{"formula": "Cu3PS4", "sg": "Pmn21", "case": "Hg_Cu defect (site 1 of 2), 1 in every 12 substituted", "xc": "r²SCAN", "calculated max. energy gap near E_F [eV]": 0.596, "calculated HOMO-LUMO gap [eV]": 0.000}
{"formula": "Cd2SnSe4", "sg": "I-42m", "case": "Au_Cd defect, 1 in every 10 substituted", "xc": "RS-DDH", "remark": "doubtful", "calculated max. energy gap near E_F [eV]": 0.922}
{"formula": "ordered Mg0.5Hg0.5O", "sg": "R-3m", "xc": "optPBE-vdW", "calculated max. energy gap near E_F [eV]": 2.048, "calculated HOMO-LUMO gap [eV]": 2.048}
{"formula": "Li2SnS3", "sg": "C2/c", "experiment": "band gap = 2.38 eV (monoclinic)", "xc": "r2SCAN+rVV10", "calculated max. energy gap near E_F [eV]": 1.840, "calculated HOMO-LUMO gap [eV]": 1.840}
{"formula": "Mg2Zn5O7", "sg": "Imm2", "case": "neutral V_Zn defect (site 1 of 3), 28-atom host supercell", "xc": "HSE06", "calculated max. energy gap near E_F [eV]": 1.716, "calculated HOMO-LUMO gap [eV]": 0.307, "total magnetization of the cell [μB]": 2, "largest on-site spin moment [μB]": 0.430}
{"formula": "zinc-blende AlAs", "sg": "F-43m", "case": "Bi substituting for As, 6.25% Bi", "experiment": "undoped AlAs (F-43m): band gap = 2.2 eV (298 K)", "xc": "revPBE0", "calculated max. energy gap near E_F [eV]": 2.485, "calculated HOMO-LUMO gap [eV]": 2.485}
{"formula": "Ag2Ga2S3Te", "sg": "C2", "xc": "vdW-DF3-opt2", "calculated max. energy gap near E_F [eV]": 0.732, "calculated HOMO-LUMO gap [eV]": 0.732}
{"formula": "ordered Ba0.5Sr0.25Ca0.25Te", "sg": "P2/m", "case": "As_Te defect (next to 3 Ba, 2 Ca and 1 Sr), 12.5% As-doped", "xc": "HSE06", "calculated max. energy gap near E_F [eV]": 0.841, "calculated HOMO-LUMO gap [eV]": 0.599, "total magnetization of the cell [μB]": 1, "largest on-site spin moment [μB]": 0.621}
{"formula": "Y2Ni2O7", "sg": "Fd-3m", "xc": "GGA-PBEsol", "calculated max. energy gap near E_F [eV]": 0.376, "calculated HOMO-LUMO gap [eV]": 0.376}
{"formula": "InGa3Al3Sb7", "sg": "R3m", "xc": "r²SCAN", "calculated max. energy gap near E_F [eV]": 0.393, "calculated HOMO-LUMO gap [eV]": 0.393}
{"formula": "In4Ga3P6As", "sg": "Imm2", "case": "S_P defect (site 6 of 6), 1 in every 12 substituted", "xc": "r2SCAN+SOC", "calculated max. energy gap near E_F [eV]": 0.966, "calculated HOMO-LUMO gap [eV]": 0.000}
{"formula": "FrRbSb3", "sg": "Fmmm", "xc": "LC-ωPBE", "calculated max. energy gap near E_F [eV]": 3.872, "calculated HOMO-LUMO gap [eV]": 3.872}
{"formula": "Ag2CdGeSe3Te", "sg": "Cm", "case": "Pb substituting for Ge, 1 in 4", "xc": "HSE06", "calculated max. energy gap near E_F [eV]": 0.527, "calculated HOMO-LUMO gap [eV]": 0.527}
{"formula": "rutile TiO2", "case": "Br_O defect, 3.12% Br-doped", "experiment": "undoped TiO2 (rutile, P42/mnm): band gap = 3.0 eV (direct)", "xc": "HSE06", "calculated max. energy gap near E_F [eV]": 3.099, "calculated HOMO-LUMO gap [eV]": 0.000, "total magnetization of the cell [μB]": 1, "largest on-site spin moment [μB]": 0.093}
{"formula": "NaLiTe", "sg": "P-62m", "case": "Bi_Te defect (next to 6 Li and 3 Na), 1 in every 9 substituted", "xc": "GGA-PBEsol", "calculated max. energy gap near E_F [eV]": 1.819, "calculated HOMO-LUMO gap [eV]": 0.000}
{"formula": "HfSn3S5Se3", "sg": "Pm", "xc": "vdW-DF-C09", "calculated max. energy gap near E_F [eV]": 0.280, "calculated HOMO-LUMO gap [eV]": 0.280}